First-principles data

Task: estimate the PBE+D3+SOC result for ordered Ga$_{0.6}$Al$_{0.4}$As in Imm2.
Answer: hole conductivity effective mass (directional harmonic mean) 0.146 m₀

Q: What does PBE give for SrPbZrSnO6 in Pm (remark: doubtful)?
A: The hole conductivity effective mass (directional harmonic mean) is 1.676 m₀.

Q: What does PBE give for ordered Ba$_{0.5}$Ca$_{0.5}$ZrO$_{3}$ in Fm$\bar{3}$m?
A: The hole conductivity effective mass (directional harmonic mean) is 1.282 m₀.

Q: What does r2SCAN give for GeSc$_{2}$Se$_{2}$Te$_{2}$ in Imm2?
A: The hole conductivity effective mass (directional harmonic mean) is 0.536 m₀.

Task: estimate the PBE+D3 result for TlAsO4 in I-4.
Answer: hole conductivity effective mass (directional harmonic mean) 5.008 m₀

Task: estimate the r2SCAN result for Pb$_{3}$WO$_{5}$BrCl in Cmcm (-2% biaxial strain in the (010) plane).
Answer: hole conductivity effective mass (directional harmonic mean) 0.778 m₀, E$_{strained}$ − E$_{unstrained}$ 4.791 meV per atom and mean in-plane stress (negative in compression) -1.986 GPa

Q: What does GLLB-SC give for GaB$_{3}$N$_{2}$P$_{2}$ in Pmm2?
A: The hole conductivity effective mass (directional harmonic mean) is 0.486 m₀.

Q: What does revPBE give for NiO in R-3m (remark: doubtful)?
A: The hole conductivity effective mass (directional harmonic mean) is 1.087 m₀.
In the lab, NiO (rocksalt, Fm-3m) shows a hole mass of 6 m_e.